Computed values

PET-OMat-S (machine-learned potential) predicts that CoMn7 (Im-3m, cubic) (remark: without LO-TO splitting) has an ω_max(Γ) of 288 cm-1. rev-vdW-DF2 gives MoWSe2Te2 (P-6m2, hexagonal) an atomic volume of 23 A^3/atom. PBE predicts that ordered HgS0.5Se0.5 (P3m1, trigonal) has a formation energy per atom of -0.2 eV per atom. Measurements on AlLuO3 (P63/mmc) find a = 3.614, c = 10.5 Å. Measurements on AlLuO3 (Pnma) find a density of 8.4 g/cm³ (298 K, Ce-activated). PBEsol predicts that AlLuO3 (P6_3/mmc, hexagonal) has a mass per unit volume of 7.348 g cm⁻³, an average nearest-neighbor distance of 1.928 angstrom, a lattice parameter along the a axis of 3.369 angstrom, a cell length c of 11.49 angstrom and a mean bond length between the Lu site and its 6 nearest neighbours of 2.208 angstrom. HSE03 gives SnHf3S3Se5 (P3m1, trigonal) a computed bandgap of 1.0 eV. PBE0 gives ZrSc2MgO6 (P4/mmm, tetragonal) a computed minimum direct energy gap of 1.220 eV. rev-vdW-DF2 predicts that Ge2TaSbTe5 (P3m1, trigonal) has a N(E) within ~0.2 eV of E_F of 0.605 states/eV per atom. SevenNet-l3i5+D3(BJ) (machine-learned potential) predicts that ordered Mg0.5Cd0.5Te (I-42d, tetragonal) has a C44 of 16.34 GPa. PET-OMAD-S (machine-learned potential) predicts that ordered Sn0.25Si0.25Ge0.5 (P-4m2, tetragonal) has a C44 of 35.88 GPa. LDA predicts that CoHfF6 (Fm-3m) has a spin polarisation near the Fermi level of -100 % and a largest on-site spin moment of 2.668 Bohr magnetons. PBEsol predicts that MnCoAs4 (P2/m) (+1% biaxial strain in the (001) plane) has a net magnetization of 0.1 μB per atom. PBE predicts that IrCo (R-3m, rhombohedral) (at the lattice parameters of CoFe) (remark: doubtful) has a net magnetization of 0.4 μB per atom.